Calculated properties

Calculations on a Ga atom (bonded to 5 O; 2.41 Å from the defect) at an O vacancy (charge 0; the missing O was bonded to 4 Ga; nearest metals Ga at 1.5 Å, Ga at 2.0 Å, Ga at 2.3 Å, Ga at 2.4 Å and Ga at 3.3 Å) in a-In-Ga-O (cation ratio In:Ga = 1:5) with r2SCAN (remark: not checked against measurements; a learned potential made the glass; with the core hole its sign may differ) yield a Ga 1s XPS binding energy shift (initial-state approximation) referenced to the mean of all Ga sites in the defect-free film of -0.04 eV and a change in the atom's initial-state Ga 1s binding energy on introducing the defect of -0.09 eV. With r2SCAN, we obtain for a Ga atom (bonded to 5 O; 2.90 Å from the defect) at an O vacancy holding two H (charge +2; as one H on metal and a hydroxyl; the missing O was bonded to 3 Ga; nearest metals Ga at 1.6 Å, Ga at 2.6 Å, Ga at 3.0 Å, Ga at 3.3 Å and Ga at 3.3 Å) in a-Ga-Zn-O (cation ratio Ga:Zn = 5:1) (remark: not checked against measurements; a learned potential made the glass; without the cell's charged background, about 0.2 eV higher per unit of positive charge; with the core hole its sign may differ) a Ga 1s XPS binding energy shift (initial-state approximation) referenced to the mean of all Ga sites in the defect-free film of 0.35 eV and a change in the atom's initial-state Ga 1s binding energy on introducing the defect of 0.30 eV. With r2SCAN, we obtain for a Ga atom (bonded to 5 O; 3.37 Å from the defect) at interstitial H (charge -1; as a hydroxyl; nearest metals Ga at 2.4 Å, Ga at 2.5 Å, Ga at 2.8 Å, Ga at 3.0 Å and Ga at 3.0 Å) in amorphous Ga2O3 (remark: not checked against measurements; a learned potential made the glass; metals trap two of the electrons; includes a lasting rearrangement of the glass; without the cell's charged background, about 0.2 eV higher per unit of positive charge; with the core hole its sign may differ) a Ga 1s XPS binding energy shift (initial-state approximation) referenced to the mean of all Ga sites in the defect-free film of 0.29 eV and a change in the atom's initial-state Ga 1s binding energy on introducing the defect of -0.07 eV. Calculations on a Ga atom (bonded to 5 O; to 4 O without the defect; 2.84 Å from the defect) at an O vacancy (charge +2; the missing O was bonded to 3 Ga; nearest metals Ga at 2.4 Å, Ga at 2.8 Å, Ga at 2.9 Å, Ga at 3.2 Å and Ga at 3.3 Å) in amorphous indium gallium zinc oxide with an atomic ratio of In:Ga:Zn = 1:4:1 with r2SCAN (remark: not checked against measurements; a learned potential made the glass; includes a lasting rearrangement of the glass; without the cell's charged background, about 0.2 eV higher per unit of positive charge; with the core hole its sign may differ) yield a Ga 1s XPS binding energy shift (initial-state approximation) referenced to the mean of all Ga sites in the defect-free film of -0.06 eV and a change in the atom's initial-state Ga 1s binding energy on introducing the defect of -0.06 eV. With r2SCAN, we obtain for a Ga atom (bonded to 4 O; 3.43 Å from the defect) at an O vacancy holding one H (charge -1; as H on metal; the missing O was bonded to 2 In and 2 Ga; nearest metals In at 1.8 Å, Ga at 2.0 Å, In at 2.1 Å, Ga at 2.5 Å and Ga at 3.7 Å) in a-In-Ga-O (cation ratio In:Ga = 1:2) (remark: not checked against measurements; a learned potential made the glass; metals trap two of the electrons, and in HSE06 such forms are almost never as stable as charge +1; without the cell's charged background, about 0.2 eV higher per unit of positive charge; with the core hole its sign may differ) a Ga 1s XPS binding energy shift (initial-state approximation) referenced to the mean of all Ga sites in the defect-free film of 0.13 eV and a change in the atom's initial-state Ga 1s binding energy on introducing the defect of -0.05 eV. With r2SCAN, we obtain for a Ga atom (bonded to 4 O; 3.43 Å from the defect) at an O vacancy holding two H (charge +2; as one H on metal and a hydroxyl; the missing O was bonded to 3 Ga; nearest metals Ga at 1.9 Å, Ga at 2.0 Å, Ga at 2.4 Å, In at 3.3 Å and Ga at 3.3 Å) in a-In-Ga-O (cation ratio In:Ga = 1:1) (remark: not checked against measurements; a learned potential made the glass; without the cell's charged background, about 0.2 eV higher per unit of positive charge; with the core hole its sign may differ) a Ga 1s XPS binding energy shift (initial-state approximation) referenced to the mean of all Ga sites in the defect-free film of 0.03 eV and a change in the atom's initial-state Ga 1s binding energy on introducing the defect of -0.17 eV. With r2SCAN, we obtain for a Ga atom (bonded to 4 O; 2.94 Å from the defect) at an O vacancy (charge 0; the missing O was bonded to 2 Ga and 1 Zn; nearest metals Ga at 1.5 Å, Ga at 1.5 Å, Zn at 2.3 Å, Ga at 2.9 Å and Ga at 3.3 Å) in amorphous Ga-Zn oxide (Ga:Zn = 2:1) (remark: not checked against measurements; a learned potential made the glass; with the core hole its sign may differ) a Ga 1s XPS binding energy shift (initial-state approximation) referenced to the mean of all Ga sites in the defect-free film of 0.04 eV and a change in the atom's initial-state Ga 1s binding energy on introducing the defect of 0.00 eV. Calculations on a Ga atom (bonded to 4 O; 2.90 Å from the defect) at interstitial H (charge -1; as a hydroxyl; nearest metals In at 2.6 Å, In at 2.6 Å, Ga at 2.8 Å, Ga at 2.9 Å and In at 2.9 Å) in a-In-Ga-O (cation ratio In:Ga = 2:1) with r2SCAN (remark: not checked against measurements; a learned potential made the glass; it may ionize in a larger cell; metals trap two of the electrons, and in HSE06 such forms are almost never as stable as charge +1; includes a lasting rearrangement of the glass; without the cell's charged background, about 0.2 eV higher per unit of positive charge; with the core hole its sign may differ) yield a Ga 1s XPS binding energy shift (initial-state approximation) referenced to the mean of all Ga sites in the defect-free film of -0.08 eV and a change in the atom's initial-state Ga 1s binding energy on introducing the defect of 0.06 eV.